Calculated properties

Calculations on Lu2IrCrO8 [Cmmm] with vdW-DF-cx yield a net magnetic moment μ of 0.22 Bohr magnetons per atom.

Calculations on In3AlP2Sb2 [Amm2] (+2% strain along the [100] axis, no transverse cell relaxation) with r2SCAN meta-GGA yield a ΔE vs. the undeformed cell of 3.577 meV/atom and a σ (uniaxial, tension positive) of 1.982 GPa.

With r2SCAN meta-GGA, we obtain for Cd3Zn3S2Se4 [P3m1] a ΔEf of -0.79 eV/atom.

With HSE06 hybrid DFT, we obtain for Ru2PtAl3 [Cmmm] a computed energy gap of 0.00 eV.